DFT results

Within GGA-PBE, Ca7Ge [Cmcm] is found to have a formation enthalpy of -0.18 eV per atom.
K2CaBeF6 [Fm-3m] was studied in r2SCAN0, where its formation enthalpy equals -3.51 eV per atom.
AsCaLi [Pnma, orthorhombic] (non-spin-polarized) was studied in GGA-PBE, where its formation enthalpy equals -1.07 eV per atom.
AsRb [P3_121, trigonal] was studied in HSEsol, where its formation enthalpy equals -0.43 eV per atom.
Within HSE, F4InTl [Cmcm, orthorhombic] is found to have a formation enthalpy of -2.40 eV per atom.
LiBiTe2 [R-3m] was studied in rev-vdW-DF2, where its formation enthalpy equals -0.53 eV per atom.
Within r²SCAN, F6Rb3Y [I4/m, tetragonal] is found to have a formation enthalpy of -3.55 eV per atom.
Cu4MgMn [F-43m, cubic] was studied in r²SCAN, where its formation enthalpy equals -0.07 eV per atom.
BO6PSi [P1, triclinic] was studied in GGA-PBE, where its formation enthalpy equals -2.39 eV per atom.
CrO6RuSr2 [I4/m, tetragonal] was studied in r2SCAN+U, where its formation enthalpy equals -2.47 eV per atom.
Within r2SCAN+rVV10, BrHPbS [C2/m, monoclinic] is found to have a formation enthalpy of -0.62 eV per atom.
Within GGA-PBE, MnNiP [P4/nmm] is found to have a formation enthalpy of -0.52 eV per atom.
Within r²SCAN, Hf3ZrTiZn4 [I4mm] (no spin) is found to have a formation enthalpy of -0.23 eV per atom.
BiRbSn [Pnma, orthorhombic] was studied in GGA-PBE, where its formation enthalpy equals -0.26 eV per atom.
Li2NiMn2O6 [C2/m] was studied in r²SCAN, where its formation enthalpy equals -1.99 eV per atom.
Within r2SCANh, AuKO2 [Cmce, orthorhombic] is found to have a formation enthalpy of -0.87 eV per atom.
GdAl2 [Fd-3m] was studied in GGA-PBE, where its formation enthalpy equals -0.53 eV per atom.
Within r2SCAN+U+rVV10, CoNbI6 [Pc] is found to have a formation enthalpy of -0.43 eV per atom.
Within r²SCAN, Hg8MnPd [Pm-3m, cubic] is found to have a formation enthalpy of -0.05 eV per atom.
FeNa2O6Te [C2, monoclinic] was studied in r2SCAN+U, where its formation enthalpy equals -1.55 eV per atom.
Within r2SCAN+rVV10, BGdO3 [P2_1/m, monoclinic] is found to have a formation enthalpy of -3.31 eV per atom.
Within r²SCAN, CaLi2Si [P6_3/mmc, hexagonal] is found to have a formation enthalpy of -0.27 eV per atom.
Within r²SCAN, AlCuLu [P-62m, hexagonal] is found to have a formation enthalpy of -0.49 eV per atom.
Co3MnN [Pm-3m, cubic] was studied in r²SCAN, where its formation enthalpy equals -0.15 eV per atom.
Within r²SCAN, Nd(OH)3·H2O [P2_1/m, monoclinic] is found to have a formation enthalpy of -1.72 eV per atom.
Within r²SCAN, Ca2CoGaO5 [C2] is found to have a formation enthalpy of -2.39 eV per atom.
As5Co2Sb [C2/m, monoclinic] was studied in GGA-PBE, where its formation enthalpy equals -0.25 eV per atom.
Within r²SCAN, MgMnPt2 [I4/mmm, tetragonal] is found to have a formation enthalpy of -0.81 eV per atom.
Within r²SCAN, LaPd6Y [P6_3/mmc, hexagonal] is found to have a formation enthalpy of -0.82 eV per atom.
FePPd4 [Cmcm, orthorhombic] was studied in r²SCAN, where its formation enthalpy equals -0.27 eV per atom.
Within r²SCAN, Ni2MnReO6 [R3] is found to have a formation enthalpy of -1.54 eV per atom.
AlCuHf [Cmcm, orthorhombic] was studied in r²SCAN, where its formation enthalpy equals -0.40 eV per atom.